Computed values

Formula & System & Functional & Remark & Lower end of the Si–Si bond-length range [Å] & Length of the longest silicon–silicon bond [Å] & Length of the Si-Ru bond to the adsorbed species [Å] \\
\hline
clean Si(100)-p(2×2) with buckled dimers & surface Si atom (bonded to 3 Si, and to Ru of the adsorbate; 0.2 Å below the adsorbate-free surface's top heavy atom) beside intact adsorbed RuCp2, coverage 0.85 per nm² & r2SCAN+rVV10 & partly dissociated, with a bond stretched by over 18% & 2.35 & 2.37 & 2.40 \\